Compound, Space group, Case, Theory, Remark, Result, measured
Mn2Fe5Zn, I4/mmm, -, r2SCAN meta-GGA, doubtful: it relaxed to a cell whose proportions differ from the given one's by over 8%, formation enthalpy 0.09 eV atom⁻¹, -
rhombohedral Hf₂PtNiSi₂, R3m, -, mBEEF, -, cell volume per atom 16.8 Å3/atom, -
6H-silicon carbide, -, +2.25% shear strain between [1-100] and [11-20], SCAN, -, effective mass of electrons 0.49 m0, "unstrained SiC (6H, P63mc): electron mass = 0.61 m_e"
orthorhombic Y₂Cu₂Ga, Cmmm, -, DFT (PBEsol), -, cell volume per atom 19.3 Å3/atom, -
rhombohedral Zr₆W, R3̄, -, optB88-vdW, -, calculated bandgap 0.00 eV, -
trigonal H₂Zn₂O₃, P3̄m1, -, QSGW, -, calculated bandgap 4.99 eV, -
monoclinic La₄AlSiNO₈, P2₁/c, -, HSE06 hybrid DFT, doubtful, directionally averaged hole effective mass (harmonic mean) 3.297 m0, -
Mg2PbS3, P-3m1, -, B3PW91, -, calculated lowest direct band-gap energy E_dir 2.992 eV, -